H/Si(110) surface, H-covered everywhere but the reaction site, reaction Si3H8(g) → SiH(SiH3)2* + H* (dissociative adsorption) at two bonded surface atoms (bare Si and bare Si), A = 1.25 nm² per surface cell
functional: transition-state theory on HSE06-D3(BJ)//r²SCAN+rVV10
remark: r2SCAN+rVV10 missed its lab check on barriers
log₁₀ of the rate of crossing the barrier from the gas, per free site, in s⁻¹, at p = 1 Torr and T = 400 °C: 3.5
log₁₀ of the rate of crossing the barrier from the gas, per free site, in s⁻¹, at p = 1 Torr and T = 600 °C: 2.9
log₁₀ of the rate of crossing the barrier from the gas, per free site, in s⁻¹, at p = 1 Torr and T = 800 °C: 2.5
log₁₀ of the rate of crossing the barrier from the gas, per free site, in s⁻¹, at p = 1 Torr and T = 1000 °C: 2.3
log10[k(400 °C)/s⁻¹], starting from the adsorbed state: 10.0
log10[k(600 °C)/s⁻¹], starting from the adsorbed state: 10.6

SiO2 (amorphous, OH surface density 4.1/nm²), etch step (*O)SiF3 + COF2(g) → *OCOF + SiF4(g) (COF2 breaking the last Si-O back bond; once the site has reacted with 2 HF), scission of the 1.60 Å bond at the Si with starting bonds Si-F 1.56, 1.57, 1.57 Å and Si-O 1.60 Å, in-plane cell area 1.45 nm²
functional: transition-state theory on rev-vdW-DF2//r²SCAN+rVV10
remark: r2SCAN+rVV10 missed its lab check on barriers; one patch of a glass that a learned potential made; one site of one small amorphous model; the surface is metastable, as it has a lower form
base-10 logarithm of the reaction rate in s⁻¹ per unoccupied site, starting from the gaseous reactant at 1 Torr and 25 °C: -21.1
base-10 logarithm of the reaction rate in s⁻¹ per unoccupied site, starting from the gaseous reactant at 1 Torr and 250 °C: -12.0
base-10 logarithm of the reaction rate in s⁻¹ per unoccupied site, starting from the gaseous reactant at 1 Torr and 600 °C: -6.9
log base 10 of the per-second reaction rate constant of the adsorbed species at 25 °C: -16.3
log base 10 of the per-second reaction rate constant of the adsorbed species at 250 °C: -4.7
log base 10 of the per-second reaction rate constant of the adsorbed species at 600 °C: 1.5

clean p(2×2)-reconstructed Ge(100) surface with buckled dimers, etch step CF4(g) → CF3 (on 1 Ge) + F (on 1 Ge) (CF4 breaking its C-F bond), surface area of 1.28 nm² per cell
functional: transition-state theory on r²SCAN+rVV10
remark: not checked against measurements
log10 of the rate per vacant site in s⁻¹ for barrier crossing from the gas phase, 1 Torr and 25 °C: -19.8
log10 of the rate per vacant site in s⁻¹ for barrier crossing from the gas phase, 1 Torr and 250 °C: -9.7
log10 of the rate per vacant site in s⁻¹ for barrier crossing from the gas phase, 1 Torr and 600 °C: -4.0
log10 of the kinetic constant in s⁻¹ for the adsorbed molecule passing over the barrier at 25 °C: -13.1
log10 of the kinetic constant in s⁻¹ for the adsorbed molecule passing over the barrier at 250 °C: -1.8

Si(001)-2x1:H, reaction GaCl3(g) + H* → GaCl2* + HCl(g) (exchange with a surface group; the two bonds swap partners) at a surface Ge atom next to Si, A = 2.36 nm² per surface cell
functional: transition-state theory on HSE06-D3(BJ)//r²SCAN+rVV10
remark: not checked against measurements
log₁₀ of the rate of crossing the barrier from the gas, per free site, in s⁻¹, at p = 1 Torr and T = 400 °C: 0.1
log₁₀ of the rate of crossing the barrier from the gas, per free site, in s⁻¹, at p = 1 Torr and T = 600 °C: 0.7
log₁₀ of the rate of crossing the barrier from the gas, per free site, in s⁻¹, at p = 1 Torr and T = 800 °C: 1.1
log₁₀ of the rate of crossing the barrier from the gas, per free site, in s⁻¹, at p = 1 Torr and T = 1000 °C: 1.4
log10[k(400 °C)/s⁻¹], starting from the adsorbed state: 5.3
log10[k(600 °C)/s⁻¹], starting from the adsorbed state: 7.1

a-Si3N4 (NH2 areal density = 4.3 nm⁻², NH areal density = 4.3 nm⁻²), etch step (*N)3Si(NH2) + HF(g) → (*N)3SiF + NH3(g) (HF replacing NH2), at the Si atom initially coordinated to four N atoms at 1.72, 1.75, 1.77 and 1.77 Å, breaking the 1.72 Å bond, 1.16 nm² supercell
functional: transition-state theory on RPBE//r²SCAN+rVV10
remark: r2SCAN+rVV10 missed its lab check on barriers; its edge-sharing tetrahedra may be unusually reactive; one patch of a glass that a learned potential made; one site of one small amorphous model; the surface is metastable, as it has a lower form
base-10 logarithm of the reaction rate in s⁻¹ per unoccupied site, starting from the gaseous reactant at 1 Torr and 250 °C: -4.0
base-10 logarithm of the reaction rate in s⁻¹ per unoccupied site, starting from the gaseous reactant at 1 Torr and 600 °C: -1.6
log base 10 of the per-second reaction rate constant of the adsorbed species at 25 °C: -8.5
log base 10 of the per-second reaction rate constant of the adsorbed species at 250 °C: 0.4
log base 10 of the per-second reaction rate constant of the adsorbed species at 600 °C: 5.1